DFT results

* hexagonal Ca5As3H in P63/mcm, +2% biaxial strain in the (0001) plane: GLLB-SC electron effective mass m* 1.05 m0